- BSb (F-43m): r2SCAN-L formation energy from the elements 0.32 eV atom⁻¹
- Na2O2 (P-62m): PET-MAD (a learned potential that was trained on r2SCAN), at its own relaxed structure and not DFT's formation energy from the elements -1.21 eV atom⁻¹; vs experiment: formation enthalpy = -510.9 kJ/mol (298 K)
- B2 AuCs: HSE06+D3 formation energy from the elements -0.18 eV atom⁻¹
- wolframite NbInO4: DFT (PBE) formation energy from the elements -2.22 eV atom⁻¹